Computed values

DFT-r2SCAN run on Mg3Zn3As4 [Cm] finished: stiffness matrix element C44 = 34.3 GPa, stiffness matrix element C55 = 31.8 GPa, stiffness matrix element C66 = 23.3 GPa, stiffness matrix element C15 = 2.5 GPa, stiffness matrix element C25 = 5.2 GPa, stiffness matrix element C35 = -11.6 GPa
DFT-r2SCAN run on CuPd3Te6 [R3] finished: stiffness matrix element C11 = 115 GPa, stiffness matrix element C12 = 64.3 GPa, stiffness matrix element C13 = 69.1 GPa, stiffness matrix element C33 = 74.8 GPa, stiffness matrix element C44 = 16.6 GPa, stiffness matrix element C14 = 3.8 GPa
DFT-r2SCAN run on monoclinic Zn11AgHf [#12] finished: stiffness matrix element C11 = 158 GPa, stiffness matrix element C12 = 74.6 GPa, stiffness matrix element C13 = 77.7 GPa, stiffness matrix element C22 = 177 GPa, stiffness matrix element C23 = 84.4 GPa, stiffness matrix element C33 = 173 GPa
DFT-r2SCAN run on orthorhombic PdNiY [#74] finished: stiffness matrix element C44 = 49.5 GPa, stiffness matrix element C55 = 60.8 GPa, stiffness matrix element C66 = 36.0 GPa
r²SCAN+rVV10 run on C16H12N2NiO5 [P-1] finished: stiffness matrix element C11 = 20.0 GPa, stiffness matrix element C12 = 11.9 GPa, stiffness matrix element C13 = 10.8 GPa, stiffness matrix element C22 = 25.0 GPa, stiffness matrix element C23 = 12.1 GPa, stiffness matrix element C33 = 29.1 GPa
DFT-r2SCAN run on monoclinic AgCuCoLa2 [#11] finished: stiffness matrix element C11 = 68.7 GPa, stiffness matrix element C12 = 46.7 GPa, stiffness matrix element C13 = 37.4 GPa, stiffness matrix element C22 = 90.5 GPa, stiffness matrix element C23 = 46.7 GPa, stiffness matrix element C33 = 69.5 GPa
r²SCAN+rVV10 run on C4H14F4N2O2V [P-1] finished: stiffness matrix element C11 = 58.7 GPa, stiffness matrix element C12 = 26.0 GPa, stiffness matrix element C13 = 16.7 GPa, stiffness matrix element C22 = 66.8 GPa, stiffness matrix element C23 = 22.3 GPa, stiffness matrix element C33 = 68.4 GPa
DFT-r2SCAN run on hexagonal Al3TmC3 [#194] finished: stiffness matrix element C11 = 381 GPa, stiffness matrix element C12 = 88.1 GPa, stiffness matrix element C13 = 69.1 GPa, stiffness matrix element C33 = 341 GPa, stiffness matrix element C44 = 161 GPa
DFT-r2SCAN run on Ti4C3 [R-3m] finished: stiffness matrix element C11 = 436 GPa, stiffness matrix element C12 = 91.9 GPa, stiffness matrix element C13 = 68.1 GPa, stiffness matrix element C33 = 350 GPa, stiffness matrix element C44 = 23.5 GPa, stiffness matrix element C14 = 30.8 GPa
r²SCAN+rVV10 run on orthorhombic acetic acid (C2H4O2) finished: stiffness matrix element C44 = 6.1 GPa, stiffness matrix element C55 = 9.4 GPa, stiffness matrix element C66 = 6.3 GPa
DFT-r2SCAN run on orthorhombic InCa3N3 [#63] finished: stiffness matrix element C11 = 157 GPa, stiffness matrix element C12 = 47.4 GPa, stiffness matrix element C13 = 55.0 GPa, stiffness matrix element C22 = 120 GPa, stiffness matrix element C23 = 38.2 GPa, stiffness matrix element C33 = 157 GPa
r²SCAN+rVV10 run on monoclinic SiBCNH3Cl5 [#11] (remark: elastically unstable) finished: stiffness matrix element C46 = 2.2 GPa
DFT-r2SCAN run on monoclinic W3Eu2O12 [#15] finished: stiffness matrix element C11 = 135 GPa, stiffness matrix element C12 = 30.5 GPa, stiffness matrix element C13 = 51.1 GPa, stiffness matrix element C22 = 116 GPa, stiffness matrix element C23 = 52.2 GPa, stiffness matrix element C33 = 126 GPa
DFT-r2SCAN run on orthorhombic Zn3Cu2La3 [#63] finished: stiffness matrix element C11 = 102 GPa, stiffness matrix element C12 = 38.1 GPa, stiffness matrix element C13 = 39.6 GPa, stiffness matrix element C22 = 64.8 GPa, stiffness matrix element C23 = 39.9 GPa, stiffness matrix element C33 = 75.9 GPa
r²SCAN+rVV10 run on Y2C [P-3m1] finished: stiffness matrix element C11 = 140 GPa, stiffness matrix element C12 = 48.3 GPa, stiffness matrix element C13 = 18.7 GPa, stiffness matrix element C33 = 120 GPa, stiffness matrix element C44 = 9.0 GPa, stiffness matrix element C14 = -3.9 GPa
DFT-r2SCAN run on orthorhombic CuBiO3 [#62] finished: stiffness matrix element C44 = 57.2 GPa, stiffness matrix element C55 = 33.4 GPa, stiffness matrix element C66 = 65.9 GPa